Computed values

The (As(Ga) + Se(As)) complex in cubic gallium arsenide (defect charge of +1) was studied in r²SCAN (remark: such values missed their lab check, which had only other elements; one k-point can split like atoms by about 0.3 eV), where its initial-state Ga 2p core-level shift (CLS) in binding energy vs. pristine bulk, mean over 3 atoms 3.1 Å from the defect centre equals 0.39 eV and its initial-state Ga 2p core-level shift (CLS) in binding energy vs. pristine bulk, mean over 5 atoms 4.3 Å from the defect centre equals 0.33 eV.